{"compound": "Cs2O", "space_group": "R-3m", "system": "(11-20) slab, t_film = 6.4 Å", "method": "SevenNet-l3i5 (machine-learned potential)", "E_surf [J/m²]": 0.23}
{"compound": "4H-Ge", "space_group": "P63/mmc", "system": "In_{Ge} defect (site 1 of 2), on 1 of 32 sublattice sites", "method": "SevenNet-0 (machine-learned potential)", "ΔE_sub [eV]": 0.40}
{"compound": "Si5GeN8", "space_group": "R-3m", "method": "PBEsol", "calculated band-gap energy [eV]": 2.36}
{"compound": "tetragonal SiS2", "space_group": "I-42d", "system": "(1 1 0) slab, t_film = 12.0 Å", "method": "HSE06@PBE", "calculated minimum direct band gap [eV]": 3.622}
{"compound": "cubic ZrO2", "system": "H_{i}^{0} defect, 24-atom host supercell", "method": "PBE", "remark": "doubtful", "maximum site-projected spin moment [Bohr magnetons]": 0.309}
{"compound": "GaAlBi2", "space_group": "P3m1", "system": "(11-20) slab, t_film = 11.2 Å", "method": "PBEsol", "E_surf [J/m²]": 0.38}
{"compound": "In2Al2P3As", "space_group": "R3m", "system": "neutral Al vacancy (next to 3 As and 1 P), 32-atom cell", "method": "PBE", "remark": "doubtful", "net magnetic moment of the simulation cell (spin only) [Bohr magnetons]": 1.002}
{"compound": "Al2GaP2As", "space_group": "P3m1", "system": "(11-20) slab, t_film = 7.8 Å", "method": "HSE06@PBE", "calculated minimum direct band gap [eV]": 2.230}
{"compound": "LiGaSeS", "space_group": "Cm", "method": "HSEsol", "remark": "doubtful: it includes the strain energy of another functional's geometry", "alloy formation enthalpy from the R3m parent compounds LiGaS2 and LiGaSe2 [meV per atom]": 5.027}
{"compound": "rocksalt PbS", "space_group": "Fm-3m", "system": "(0 0 1) slab, t_film = 17.5 Å", "method": "PBEsol", "conduction band minimum below the vacuum level [eV]": 3.54, "experimental value": "PbS (Fm-3m): electron affinity 4.6 eV (300 K)"}
{"compound": "CrSi2", "space_group": "I4/mmm", "system": "Ta_{Cr} defect, on 1 of 9 sublattice sites", "method": "AM05", "remark": "doubtful: it includes the strain energy of another functional's geometry", "ΔE_sub [eV]": 0.82}
{"compound": "Na5LiC6", "space_group": "Imm2", "system": "(0 1 0) slab, t_film = 18.2 Å", "method": "r²SCAN+D3(BJ)-ATM", "calculated band-gap energy [eV]": 3.60}
{"compound": "TiNiSi2", "space_group": "Pmn21", "system": "(100) surface, 9.5 Å film", "method": "WC", "electronic density of states near the Fermi level (within about 0.2 eV) [states/eV per atom]": 0.480}
{"compound": "A15 V3Sn", "space_group": "Pm-3n", "method": "AM05", "remark": "doubtful", "electronic density of states near the Fermi level (within about 0.4 eV) [states/eV per atom]": 1.195}
{"compound": "tetragonal TlSe", "system": "(1 0 1) slab, t_film = 5.4 Å", "method": "PBE", "E_surf [J/m²]": 0.13}
{"compound": "rocksalt LiCl", "space_group": "Fm-3m", "system": "(1 1 0) slab, t_film = 16.1 Å", "method": "rSCAN", "remark": "doubtful: it includes the strain energy of another functional's geometry", "E_surf [J/m²]": 0.39}
{"compound": "Au", "system": "(001) thin film, around 10 Å in thickness", "method": "PBE", "lattice constant a [Å]": 2.937, "mean nearest-neighbour distance [Å]": 2.937, "distance between the outermost atomic planes [Å]": 8.368}
{"compound": "Zr2CN", "space_group": "R-3m", "system": "(10-10) slab, t_film = 5.6 Å", "method": "PBEsol", "electronic density of states near the Fermi level (within about 0.2 eV) [states/eV per atom]": 0.602}
{"compound": "zincblende GeC", "system": "Al_{Ge} defect, on 1 of 16 sublattice sites", "method": "r2SCAN", "ΔE_sub [eV]": -0.01}
{"compound": "Cu2TlTe2", "space_group": "I4/mmm", "system": "(1 0 0) slab, t_film = 3.9 Å", "method": "PBEsol", "E_surf [J/m²]": 0.32}
{"compound": "CdZnO2", "space_group": "P3m1", "system": "V_{Cd}^{0} defect, 36-atom simulation cell, with respect to the elemental phases", "method": "PBE+D3", "remark": "doubtful: it includes the strain energy of another functional's geometry", "formation energy [eV]": 5.14}
{"compound": "LiMg2Sn", "space_group": "Cm", "system": "(0 1 0) slab, t_film = 10.0 Å", "method": "PBEsol", "remark": "doubtful: it includes the strain energy of another functional's geometry", "E_surf [J/m²]": 0.71}
{"compound": "Ga6TeSe5", "system": "two-dimensional (2D) nanosheet", "method": "PBE", "remark": "doubtful", "conduction band minimum below the vacuum level [eV]": 3.86}
{"compound": "chalcopyrite AgGaS2", "system": "Cd_{Ag} defect, 25% Cd doping", "method": "TPSS", "calculated largest Eg near the Fermi energy [eV]": 0.773, "calculated gap between the highest occupied and lowest unoccupied levels [eV]": 0.000, "experimental value": "undoped AgGaS2 (I-42d): band gap 2.62 eV (298 K)"}